Computed values

| Crystal | Space group | System | Method | Remark | Result |
|---|---|---|---|---|---|
| orthorhombic Ac4CoCl5 (100) | Immm, no. 71 | 8.0-Å-thick slab | DFT-PBEsol | - | near-Fermi-level density of states (DOS, window half-width ≈ 0.2 eV) 0.505 states/eV per atom |
| hexagonal CaY2Cu6 (10-10) | P6/mmm, no. 191 | 6.3-Å-thick slab | AM05 | doubtful | near-Fermi-level density of states (DOS, window half-width ≈ 0.2 eV) 0.765 states/eV per atom |
| orthorhombic TiMoAl2 (010) | Imm2, no. 44 | 6.3-Å-thick slab | DFT-PBEsol | doubtful: the average over energy may be far from the value at the Fermi level itself, and can even change the other way | near-Fermi-level density of states (DOS, window half-width ≈ 0.2 eV) 0.749 states/eV per atom |
| hexagonal Y3Pd2Sn3 (10-10) | P-62m, no. 189 | 13.1-Å-thick slab | DFT-r2SCAN | doubtful | near-Fermi-level density of states (DOS, window half-width ≈ 0.2 eV) 0.586 states/eV per atom |
| monoclinic MgZnBi | C2/m, no. 12 | two-dimensional structure, 3L | DFT (LDA) | - | near-Fermi-level density of states (DOS, window half-width ≈ 0.2 eV) 0.264 states/eV per atom |
| trigonal Ru3CuAl2 (10-10) | P-3m1, no. 164 | 7.3-Å-thick slab | HSE12s | - | near-Fermi-level density of states (DOS, window half-width ≈ 0.2 eV) 0.394 states/eV per atom |
| monoclinic Y5ZrN6 (010) | C2/m, no. 12 | 10.2-Å-thick slab | DFT-HSE06 | - | near-Fermi-level density of states (DOS, window half-width ≈ 0.2 eV) 0.218 states/eV per atom |
| Ti2ZrMoTe8 | P2/m | sheet, 1 layer | DFT-HSE06 | not the ground state | near-Fermi-level density of states (DOS, window half-width ≈ 0.2 eV) 0.209 states/eV per atom; largest atomic spin magnetic moment 2.138 Bohr magnetons |